Computed values

According to r²SCAN, SrAuAl4 (space group Cmcm, #63) has an rms Fermi velocity of 8.04 10⁵ m/s, a plasma frequency along the a axis of 5.55 eV, an unscreened plasma frequency along b of 3.43 eV and a c-axis plasma energy ħω_p of 5.06 eV.
According to r²SCAN, 4Hb-TaS2 (space group P63/mmc) has an rms Fermi velocity of 4.24 10⁵ m/s, a plasma frequency along the a axis of 4.25 eV, an unscreened plasma frequency along b of 4.25 eV, a c-axis plasma energy ħω_p of 1.10 eV and a mean in-plane plasma energy ħω_p from r²SCAN of 4.25 eV.
At the r²SCAN level, Ir2Ga3 (space group Pbcn) shows an rms Fermi velocity of 3.50 10⁵ m/s.
According to r²SCAN, LiThSb2 (space group P4/nmm, #129) has an rms Fermi velocity of 6.30 10⁵ m/s, a plasma frequency along the a axis of 3.95 eV, an unscreened plasma frequency along b of 3.95 eV, a c-axis plasma energy ħω_p of 1.60 eV and a plasma energy ratio ħω_p(highest)/ħω_p(middle) from the r2SCAN meta-GGA of 1.0.